First-principles data

Calculations on a Zn atom (bonded to 4 O; 3.43 Å from the defect) at an O vacancy (charge 0; the missing O was bonded to 1 Ga and 3 Zn; nearest metals Zn at 1.4 Å, Zn at 1.8 Å, Zn at 1.9 Å, Ga at 3.0 Å and Zn at 3.4 Å) in amorphous gallium zinc oxide with an atomic Ga:Zn ratio of 1:5 with HSE06 on r2SCAN geometries (remark: such values missed their lab check; a learned potential made the glass; includes a lasting rearrangement of the glass) yield a quadrupole coupling C_Q of ⁶⁷Zn of 20.0 MHz.

With r2SCAN+rVV10, we obtain for the band of the symmetric N-C stretch of CH3 bonded to N (one mode per cell) at the reacting site after the step SiMe3(NMe2) → SiMe3* + NMe2* on bare copper (100) substrate (1.0 nm² cell) (remark: the product may have lower forms) a mean length of the stretching bonds of 1.463 Å and a Cartesian force constant between the bond's two atoms (along the bond) of 18.6 eV/Å².